{"formula": "Sr2Pt", "sg": "Pnnm", "xc": "PBE", "atomic volume [Å³ per atom]": 38.1}